First-principles data

With SOGGA, we obtain for Zn substituting for Mn (6-fold site) in FeMn2S4 (Cm) (1 in 8) (remark: doubtful) a mean density of states in a window of roughly ±0.4 eV centred on E_F of 0.671 states/eV per atom, a spin polarization near E_F of -3.63 %, a M_tot per cell of 3.427 Bohr magnetons and a highest spin moment of any atom of 3.454 Bohr magnetons.
With HSE12, we obtain for Sn_In (next to 11 Au and 1 In) in monoclinic Au8In3 (C2/m) (substitution level 1/9) a mean density of states in a window of roughly ±0.4 eV centred on E_F of 0.229 states/eV per atom.
With GGA-PBEsol, we obtain for Zn_Pt (next to 8 Pt and 4 Rh) in tetragonal Rh3Pt5 (I4/mmm) (5% Zn-doped) a mean density of states in a window of roughly ±0.4 eV centred on E_F of 1.472 states/eV per atom.
Calculations on orthorhombic VW4Si10 (Fmmm) with r²SCAN yield a mean density of states in a window of roughly ±0.4 eV centred on E_F of 0.215 states/eV per atom.
With r²SCAN, we obtain for Zn_Al in cubic HfTiAl4 (F-43m) (substitution level 1/32) a mean density of states in a window of roughly ±0.4 eV centred on E_F of 0.369 states/eV per atom.
With MS-B86bl, we obtain for a neutral Kr interstitial in Hf4AuC2S (P-6m2) (32-atom cell) a mean density of states in a window of roughly ±0.4 eV centred on E_F of 0.321 states/eV per atom.
Calculations on P_C in hexagonal YMnC2 (P6_3/mmc) (substitution level 1/16) with r²SCAN yield a mean density of states in a window of roughly ±0.4 eV centred on E_F of 0.356 states/eV per atom, a spin polarization near E_F of 17.63 % and a highest spin moment of any atom of 2.937 Bohr magnetons.
Calculations on triclinic Pt8PdCu2 (P-1) with vdW-DF3-opt1 yield a mean density of states in a window of roughly ±0.4 eV centred on E_F of 1.195 states/eV per atom.
Calculations on Sc4PBi3 (Cmmm) with GGA-PBEsol yield a mean density of states in a window of roughly ±0.4 eV centred on E_F of 0.319 states/eV per atom.
With GGA-PBEsol, we obtain for Au_Cu in hexagonal HfCu2 (P6/mmm) (substitution level 1/24) a mean density of states in a window of roughly ±0.4 eV centred on E_F of 0.532 states/eV per atom.
With GGA-PBEsol, we obtain for orthorhombic CoIr2Cu3Al3 (Fmm2) a mean density of states in a window of roughly ±0.4 eV centred on E_F of 0.490 states/eV per atom and a formation energy referenced to the I4mm phases of CoCuAl and IrCuAl of 5.706 meV per atom.
Calculations on Cd_Zn in tetragonal ZrCo2Zn (P4/mmm) (substitution level 1/8) with BEEF-vdW yield a mean density of states in a window of roughly ±0.4 eV centred on E_F of 0.359 states/eV per atom.
Calculations on Li_Zn (next to 1 Pd and 2 Zn) in monoclinic Ba3Pd2Zn4 (C2/m) (substitution level 1/12) with GGA-PBEsol yield a mean density of states in a window of roughly ±0.4 eV centred on E_F of 0.603 states/eV per atom.
With HSE06, we obtain for Al_Mg in tetragonal Ba2MgAg2 (P4/mbm) (substitution level 1/6) a mean density of states in a window of roughly ±0.4 eV centred on E_F of 0.603 states/eV per atom.
Calculations on V_Sn (q = 0) in cubic Ti6PtSn (Pm-3) (supercell size: 32 atoms) with r²SCAN yield a mean density of states in a window of roughly ±0.4 eV centred on E_F of 1.139 states/eV per atom.
Calculations on V_Au (q = 0) (8-fold site) in rhombohedral Au4AgZn2Al (R-3m) (supercell size: 32 atoms) with HSE06 yield a mean density of states in a window of roughly ±0.4 eV centred on E_F of 0.240 states/eV per atom.
Calculations on Cu_Rh in cubic HfRhNi4 (F-43m) (substitution level 1/4) with GGA-PBEsol yield a mean density of states in a window of roughly ±0.4 eV centred on E_F of 1.182 states/eV per atom.
With GGA-PBEsol, we obtain for In_Sc (q = 0) (10-fold site) in tetragonal Sc4In2O (I4/mmm) (supercell size: 35 atoms) a mean density of states in a window of roughly ±0.4 eV centred on E_F of 0.566 states/eV per atom.
Calculations on tetragonal Ru5Ni2Al7 (P4/mmm) with GGA-PBEsol yield a mean density of states in a window of roughly ±0.4 eV centred on E_F of 0.574 states/eV per atom, a G_H of 109.8 GPa, a Young's modulus (Voigt–Reuss–Hill average) of 279.2 GPa, a single-crystal elastic constant C11 of 315.4 GPa, a single-crystal elastic constant C12 of 148.1 GPa and a single-crystal elastic constant C13 of 141.3 GPa.
Calculations on N_O in a sheet of SnO (12.5% N-doped) with LDA yield a mean density of states in a window of roughly ±0.4 eV centred on E_F of 0.246 states/eV per atom.
With OFR2, we obtain for W_V in tetragonal VCuAl (P4/nmm) (substitution level 1/8) a mean density of states in a window of roughly ±0.4 eV centred on E_F of 0.520 states/eV per atom.
With r²SCAN, we obtain for Ag_Cu (site 2 of 2) in gamma′-Cu3Al (substitution level 1/24) a mean density of states in a window of roughly ±0.4 eV centred on E_F of 0.293 states/eV per atom.
Calculations on Ni_Cu in cubic MgYCu4 (F-43m) (substitution level 1/16) with GGA-PBEsol yield a mean density of states in a window of roughly ±0.4 eV centred on E_F of 0.496 states/eV per atom.
With r²SCAN, we obtain for O_C (site 1 of 2) in rhombohedral Hf8C4N (R-3m) (substitution level 1/8) a mean density of states in a window of roughly ±0.4 eV centred on E_F of 0.345 states/eV per atom.